DFT results

compound & space group & system & functional & remark & result \\
\hline
amorphous InGa$_3$Zn$_2$O$_8$ with an amorphous HfO$_2$ overlayer & - & In atom (bonded to 4 O at 2.05 to 2.07 Å; 3.0 Å from the defect's centre; 5.4 Å into the amorphous InGa3Zn2O8 from the other interface) at an O vacancy with added 2 H (charge +4; 6.2 Å into the amorphous InGa3Zn2O8 from the interface) in a stack & HSE06 ΔSCF & atoms' shifts narrowly missed their lab check; one small model of the interface; includes a wider rearrangement of the stack; atoms move off their sites; the passivant doesn't stay bonded at the defect & core-level In 3d binding-energy shift (relative to the same atom without the defect) 0.83 eV \\
one Ar atom on free-standing graphene with a divacancy rebuilt as three pentagons and three heptagons & - & - & transition-state theory on HSE06-D3(BJ) on r2SCAN+rVV10 geometries & not checked against measurements; bonds of the sheet break open; the path crosses beside the opening; rough, by a factor of ten or more; no tunnelling & log10 of the rate of crossing the barrier through the sheet in s⁻¹ (per opening, from the gas at 1 bar, 25 °C) -350.1; log10 of the rate of crossing the barrier through the sheet in s⁻¹ (per opening, from the gas at 1 bar, 400 °C) -152.1 \\
pristine Co(0001) surface & - & reaction Cu(acac)2 → Cu(acac)* + acac* (dissociative adsorption), surface supercell of 0.84 nm² & rev-vdW-DF2//r2SCAN+rVV10 & not checked against measurements; a bond of the adsorbed molecule has already changed & adsorption energy before reaction (negative if bound) -2.13 eV \\
amorphous oxide of In and Zn in the atomic ratio 2:1 & - & O atom (bonded to 2 In and 2 Zn at 1.96 to 2.28 Å), non-defective cell, melt-quench realization 6 & r2SCAN with semicore states & such values missed their lab check; a learned potential made the glass & quadrupole coupling C_Q of ¹⁷O 4.06 MHz \\
body-centered cubic Ta & - & substitutional yttrium atom & DFT-PBEsol & this method missed its lab check & relaxation volume 7.6 Å³; slope of the formation energy with tensile biaxial strain in the (110) plane -94 meV/%; slope of the formation energy with tensile strain under uniaxial stress along [100] -26 meV/% \\
α-cristobalite SiO$_2$(101) with a surface OCH$_3$ density of 4.9 nm⁻² & - & etch step (*O)3Si(OCH3) + H2O(g) → (*O)2Si(OCH3)(OH) + *OH (H2O breaking the Si-O back bond), in-plane cell area of 1.63 nm² & HSE06-D3(BJ)//r2SCAN+rVV10 with a ωB97M-V cluster correction & not checked against measurements & adsorption energy before reaction (negative if bound) -0.38 eV; reaction energy (from the separated reactants to the product) 0.32 eV \\
monoclinic HfO$_2$ & - & defect pair of an oxygen monovacancy and interstitial hydrogen, oxygen site having 3 hafnium neighbours, mean distance 2.08 Å, excess of spin-up over spin-down worth 1 μB at charge 0 and 0 μB at charge -1, charge -1 relaxed to a metastable form & DFT-r2SCAN & one charge is never the lowest (negative U); one vibration describes it poorly; the host also self-traps holes; such values missed their lab check & emission width at 0 K (hole capture at charge -1) 0.45 eV \\
(111)-oriented diamond with hydrogen termination (one H per topmost C) & - & band of the torsion of CH3 bonded to N (mixed with the skeletal bend at Hf bonded to C and three N; Hf-N stretch of N bonded to two C and Hf; the lower in wavenumber of 2 such; one mode per cell) at the reacting site after the step C-H* + Hf(NMe2)4 → C-Hf(NMe2)3* + HNMe2, simulation cell of 0.9 nm² & DFT-PBEsol & not checked against measurements; the product may have lower forms; less sure, as it couples to atoms that were held & infrared intensity (per cell, field normal to the surface) 4.5 km/mol \\
the reaction cyclo[CH(CH3)CH2CH2CH2CH2]* → cyclo[C(CH3)CH2CH2CH2CH2]* + H* on Si-terminated ZrSi2(021) (axes c < a < b) & - & - & harmonic transition-state theory on RPBE//rev-vdW-DF2 & - & log10 of the backward rate constant in s⁻¹ (300 °C, per site at unit coverages) 3.1; log10 of the reaction probability per collision from the gas (300 °C) -16.2 \\
initially bare amorphous InGaZnO4, then modified (added HBr: 3.4 per nm²) & - & recoil ejection of Br from the surface, kick along the outward normal to the Br atom, which has 1 Br-In bond to the surface and is outermost, 1.16 nm² cell at 0 K & r2SCAN molecular dynamics & not checked against measurements; a learned potential made the glass & outward kinetic energy left to the Br once it has escaped (estimated after a recoil of 5.586 eV) 1.31 eV \\
amorphous oxide with a metal composition of In:Ga:Zn = 1:3:2 & - & Zn atom (bonded to 4 O; 3.72 Å from the defect) at interstitial H (charge -1; as H on metal; nearest metals Ga at 1.8 Å, In at 1.9 Å, Ga at 3.1 Å, Ga at 3.3 Å and Ga at 3.3 Å) & DFT-r2SCAN & not checked against measurements; a learned potential made the glass; usually not the lowest form at this charge; includes a lasting rearrangement of the glass; without the cell's charged background, about 0.2 eV higher per unit of positive charge; with the core hole its sign may differ & initial-state Zn 1s binding-energy shift (relative to its element's mean in the defect-free film) -0.04 eV; initial-state Zn 1s binding-energy shift (relative to the same atom without the defect) 0.04 eV \\
MoP & P$\bar{6}$m2 & zinc diffusion by exchange with a vacancy, Mo-site species + V_Mo pair, chemical-potential range cut off by elemental precipitation or spontaneous vacancies, stability against other compounds not imposed & optB86b-vdW on r2SCAN geometries & the same calculation in r2SCAN missed its lab check; a structure wasn't relaxed in its final electronic state; a saddle isn't fully relaxed; diffusion in real samples may be far faster & activation energy of diffusion with equilibrium vacancies (Mo-rich) 5.82 eV; activation energy of diffusion with equilibrium vacancies (P-rich) 4.45 eV \\
wurtzite AlN & P6$_3$mc & defect pair of substitutional zinc on the aluminum site and substitutional zirconium on the aluminum site, lowest-energy configuration for each charge state & DD-r2SCAN & not checked against measurements & lowest principal value of the elastic dipole (positive if it expands the crystal) (charge +1, Fermi level at the valence band top) 15.8 eV; middle principal value of the elastic dipole (positive if it expands the crystal) (charge +1, Fermi level at the valence band top) 17.7 eV; highest principal value of the elastic dipole (positive if it expands the crystal) (charge +1, Fermi level at the valence band top) 18.0 eV \\
Co(EtCp)2 adsorbed on Si-terminated CoSi2(111) precovered with 6.1 Co per nm² & - & 1.49 nm² cell & r2SCAN+rVV10//rev-vdW-DF2 & the same calculation in rev-vdW-DF2 missed its lab check on clean surfaces; may include the slab's own magnetism; includes a transfer of charge that depends on the cell, and is probably overstated; it binds differently on the clean surface & change in adsorption energy from the clean surface (positive if weaker) 0.04 eV \\
HfO$_4$Zr & Pc & substitutional tantalum on the hafnium site, polar orthorhombic phase, Hf and Zr in alternate (001) planes, charge -2, spin 1/2, about C1 symmetry, nucleus: O with 1 Hf at 2.06 Å, 2 Zr at 2.07 to 2.51 Å and 1 Ta at 2.10 Å, 2.1 Å from the atom with the most spin & r2SCAN on HSE06 geometries & this charge is never the stable one & quadrupole coupling eQVzz/h of ¹⁷O -1.33 MHz; net spin on the atom (in its Voronoi cell) 0.053 electrons \\
[Te(C$_4$H$_2$O$_6$)(OH)$_4$]²⁻(aq) & - & octahedral, singlet, ligand bound by 2 alcohol O; ligand, in any protonation state: L-tartrate & ωB97M-V/SMD//B3LYP-D4 with no outer waters & - & Wiberg bond order from Te to the ligand's alcohol O 0.54; lowest Wiberg bond order from Te to hydroxide 0.62; highest Wiberg bond order from Te to hydroxide 0.65 \\